Computed values

| formula | system | theory | remark | Arrhenius parameter E_a for the rate constant from the adsorbed state at 250 °C [eV] | base-10 logarithm of the unimolecular rate constant from the adsorbed state in s⁻¹ at 250 °C | log10 of the back-reaction rate constant in s⁻¹ at 250 °C | log10 of the gross forward rate per site in s⁻¹ at 250 °C, not corrected for the reverse reaction |
|---|---|---|---|---|---|---|---|
| dehydrated a-SiO₂ (1.4 free OH nm⁻², strained and exposed Si) | reaction Si3H8 → SiH(SiH3)2* + H* (opening one of the surface's Si-O bonds), 1.45 nm² supercell, gas pressure 10 Pa | transition-state theory on ωB97M-V//r2SCAN+rVV10 | r2SCAN+rVV10 missed its lab check on sticking probabilities; one patch of a glass that a learned potential made; the slab has a lower form | 0.55 | 6.3 | -3.8 | -1.2 |